Computed values

Crystal & Space group & Case & Theory & Remark & Result \\
\hline
V$_{2}$ZrCaO$_{8}$ (100) & I-4m2, No. 119 & slab thickness = 7.0 Å & HSE06 & - & average distance from each atom to its closest neighbor 1.778 angstrom; slab thickness between the outermost nuclei 6.242 angstrom; minimum interatomic distance 1.603 angstrom \\
AlSr (10-10) & P6$_{3}$/mmc, No. 194 & slab thickness = 11.6 Å & PBEsol & - & average distance from each atom to its closest neighbor 2.946 angstrom; slab thickness between the outermost nuclei 10.23 angstrom; minimum interatomic distance 2.474 angstrom \\
CdBaOS & - & thin film exposing the (11-20) face, thickness: approx. 8 Å, indexing: ordered cell, substitution: Sr for outermost Ba & PBEsol & - & average distance from each atom to its closest neighbor 2.248 angstrom; out-of-plane distance between the outermost atoms 6.333 angstrom; nearest-neighbour distance from a substitution site to the rest of the slab 2.265 angstrom \\
CuGeO3 & C2/m & sheet, 2 layers & HSE06+D3 & not the ground state & average distance from each atom to its closest neighbor 1.793 angstrom; out-of-plane distance between the outermost atoms 13.37 angstrom; mean layer spacing 7.160 angstrom \\
Tc2P3 & C2/m & (100) surface, 20.4 Å film & r²SCAN & - & average distance from each atom to its closest neighbor 2.337 angstrom; slab thickness between the outermost nuclei 18.95 angstrom; minimum interatomic distance 2.227 angstrom \\
Sr (111) & Im-3m, No. 229 & slab thickness = 5.4 Å & r²SCAN & - & average distance from each atom to its closest neighbor 3.897 angstrom; slab thickness between the outermost nuclei 3.866 angstrom; minimum interatomic distance 3.866 angstrom \\
NiCrN$_{2}$ (110) & I-42d, No. 122 & slab thickness = 6.1 Å & PBEsol & - & average distance from each atom to its closest neighbor 1.769 angstrom; slab thickness between the outermost nuclei 4.687 angstrom; minimum interatomic distance 1.658 angstrom \\
Pd2Au3In2 & C2/m & (100) surface, 8.6 Å film & r²SCAN & - & average distance from each atom to its closest neighbor 2.742 angstrom; slab thickness between the outermost nuclei 7.537 angstrom; minimum interatomic distance 2.616 angstrom \\